Calculated properties

GGA-PBE gives Li₂MoO₄ [I-42d, tetragonal] a formation energy of -2.18 eV atom⁻¹. Experimentally, Li2MoO4 (R-3) has a formation enthalpy of -363.36 kcal/mol (298 K).